Within r2SCAN meta-GGA, In replacing Zr in monoclinic zirconia (charge -1, atom: Zr with 7 O at 2.00 to 2.29 Å, 3.9 Å from the defect) is found to have a Bader charge of Zr (ground state) of 2.65 e and a change in the Bader charge of Zr (from the perfect crystal) of -0.01 e.